DFT results

| compound | symmetry | case | method | result |
|---|---|---|---|---|
| C$_{2}$H$_{6}$Zn | P2$_{1}$/c | at 4 GPa | HSE06+BSE | ground-state direct-exciton binding energy 0.902 eV; lowest dipole-allowed exciton energy 5.004 eV; RI at 589 nm (incl. excitons) 2.038 |
| HfSnPtTe6 | P3m1 | at 4.5 GPa | vdW-DF-cx | DOS within ~0.2 eV of E$_{F}$ 0.405 states/eV per atom |